intermetallic VIrCoAl (F-43m); MS0; calculated band gap E_g 0.00 eV
Cu2ZnSiSSe3 (Cm), (010) surface, d_slab = 15.4 Å; HSEsol; calculated band gap E_g 2.06 eV
cesium rubidium oxide CsRbO (R3m), (11-20) surface, d_slab = 4.1 Å; PBEsol; ionisation energy 2.06 eV
MgMn2P2O8F2 (P-1); LDA; maximum site-projected spin moment 3.541 μ_B